DFT (r2SCAN) gives Lu on Hf's site next to Y on Hf's site in monoclinic HfO2 in P21/c (charge 0) a Bader charge of O (mean over 2 atoms 3.1 Å from the defect's centre, the lower in value of 2 sorts there) of -1.35 e, a Bader charge of O (one atom 3.1 Å from the defect's centre, the higher in value of 2 sorts there) of -0.75 e, a Bader charge of O (one atom 3.2 Å from the defect's centre) of -1.32 e, a Bader charge of O (mean over 2 atoms 3.9 Å from the defect's centre) of -1.36 e, a Bader charge of Hf (one atom 4.2 Å from the defect's centre) of 2.66 e and a Bader charge of Hf (mean over 3 atoms 4.5 Å from the defect's centre) of 2.65 e. DFT (r2SCAN) gives the Ta_Zr–Va_Zr complex in m-ZrO2 (in the q = -3 charge state) a Bader charge of O (one atom 1.3 Å from the defect's centre) of -1.14 e, a Bader charge of O (one atom 1.4 Å from the defect's centre) of -1.15 e, a Bader charge of O (one atom 2.5 Å from the defect's centre) of -1.27 e, a Bader charge of O (one atom 2.6 Å from the defect's centre) of -1.19 e, a Bader charge of O (one atom 2.7 Å from the defect's centre) of -1.36 e and a Bader charge of O (one atom 2.8 Å from the defect's centre) of -1.27 e.